With r2SCAN meta-GGA, we obtain for an O atom (bonded to 1 In and 2 Zn at 1.89 to 2.04 Å) in amorphous InGaZnO_x (In/Ga/Zn molar ratio 4/2/3) (quenched sample no. 2, free of defects) (remark: such values missed their lab check; a learned potential made the glass) a quadrupole coupling C_Q of ¹⁷O of 3.92 MHz and a field-gradient asymmetry η of 0.57.